First-principles data

HSE06 hybrid DFT gives FeRh2Al3 in P4/mmm (remark: doubtful: it includes the strain energy of another functional's geometry) a formation energy of -0.88 eV per atom. HSE06 hybrid DFT predicts that Sr4CaAl9 in R-3m has a formation energy of -0.27 eV per atom. HSE06 hybrid DFT gives Hf3Pd5 in P4/mmm (remark: doubtful: it includes the strain energy of another functional's geometry) a formation energy of -0.94 eV per atom. r2SCAN+D3(BJ) gives a nanosheet of ZrSnSSe3 in Pm (layer number N = 1) a formation energy of -0.95 eV per atom. MACE-MPA-0 (machine-learned potential) predicts that IrNiAg5 in Cm has a formation energy of 0.28 eV per atom. vdW-DF3-opt1 predicts that Cd4ZnS3Se2 in Cm (remark: doubtful: it includes the strain energy of another functional's geometry) has a formation energy of -0.66 eV per atom. DFT (PBEsol) predicts that Y2Sc3SiTe5 in C2/m has a formation energy of -1.21 eV per atom. OFR2 gives Pd6In2SnSb in Pmm2 (remark: doubtful: it includes the strain energy of another functional's geometry) a formation energy of -0.41 eV per atom. DFT (PBEsol) predicts that Cr3Pt2Au3 in Cmmm (remark: not the ground state; doubtful: it relaxed to a cell whose proportions differ from the given one's by over 8%) has a formation energy of 0.14 eV per atom. HSE06 hybrid DFT gives LiLuS2 in I41/amd a formation energy of -2.02 eV per atom. DFT-LDA predicts that Cu4As in I4/m (remark: doubtful: it includes the strain energy of another functional's geometry) has a formation energy of 0.05 eV per atom. DFT (PBEsol) gives VPd5Au2 in I4/mmm a formation energy of -0.19 eV per atom. HSE06 hybrid DFT gives Ni2Cu3Al5 in Cm (remark: doubtful: it includes the strain energy of another functional's geometry) a formation energy of -0.40 eV per atom. optB88-vdW predicts that Rb2WClI2Br3 in Fmm2 (remark: doubtful: it includes the strain energy of another functional's geometry) has a formation energy of -1.29 eV per atom. DFT (PBEsol) gives Fe2PtNi5 in Cmmm a formation energy of -0.11 eV per atom. rVV10 predicts that ZrSn4S2Se8 in Cm has a formation energy of -0.51 eV per atom. HSE06 hybrid DFT predicts that TaNb2Mo9 in Immm has a formation energy of -0.10 eV per atom. BEEF-vdW gives ZrNbN2 in P6_3mc a formation energy of -1.23 eV per atom. BEEF-vdW predicts that CsVCl6 in F-43m (remark: doubtful: it includes the strain energy of another functional's geometry) has a formation energy of -1.39 eV per atom. MACE-MPA-0 (machine-learned potential) gives IrRh2In4 in R-3m a formation energy of -0.31 eV per atom. HSE06 hybrid DFT predicts that La5RuSn2 in Pbam (remark: doubtful: it includes the strain energy of another functional's geometry) has a formation energy of -0.72 eV per atom. HSE06 hybrid DFT predicts that HfZrTi2Ni4Si4 in Cm (remark: doubtful: it includes the strain energy of another functional's geometry) has a formation energy of -0.34 eV per atom. As measured, NaHF2 (R-3m) has a formation enthalpy of -216.6 kcal/mol (298 K). r2SCAN meta-GGA predicts that sodium acid fluoride in Pnnm has a formation energy of -2.41 eV per atom. PET-MAD-S 1.6 (machine-learned potential) predicts that InSnSb in P6_3mc has a formation energy of 0.02 eV per atom. r2SCAN-L gives Mg3Ni2PdGa3 in P-6 a formation energy of -0.36 eV per atom. HSE06 hybrid DFT predicts that AlSiS3 in P-31m has a formation energy of -0.86 eV per atom. optPBE-vdW gives Hf5Si4 in P41212 (remark: doubtful: it includes the strain energy of another functional's geometry) a formation energy of -0.73 eV per atom. r2SCAN meta-GGA predicts that Ca2MgIn3Zn8 in P-4m2 has a formation energy of -0.13 eV per atom. r2SCAN meta-GGA predicts that Hf4Mn2Fe5Co in C2/m (remark: doubtful) has a formation energy of -0.26 eV per atom. MACE-MPA-0 (machine-learned potential) predicts that TaMo3Se8 in Pmm2 (remark: doubtful: it includes the strain energy of another functional's geometry) has a formation energy of -0.69 eV per atom. rev-vdW-DF2 gives Mg2Pt3Pd8 in P-1 (remark: doubtful: it includes the strain energy of another functional's geometry) a formation energy of -0.29 eV per atom. r2SCAN meta-GGA predicts that Mg3BeC2 in Pn-3m has a formation energy of 0.25 eV per atom.